We ran LAK with a full core hole on r2SCAN geometries on an O atom (neighbours Ga at 1.85 Å (which has 4 O), Zn at 1.87 Å (3 O), In at 2.27 Å (6 O), In at 2.39 Å (6 O); 3.02 Å from the defect) at an O vacancy (charge 0; the missing O was bonded to 2 Ga and 1 Zn; nearest metals Ga at 1.6 Å, Ga at 1.6 Å, Zn at 2.0 Å, Zn at 3.8 Å and In at 3.8 Å) in InGaZnO4 with an amorphous structure (remark: such values missed their lab check; a learned potential made the glass) and found that its shift of the onset of the O K-edge absorption (relative to the same atom without the defect) is -0.58 eV and its shift of the centroid of the O K-edge absorption (relative to the same atom without the defect) is 0.04 eV.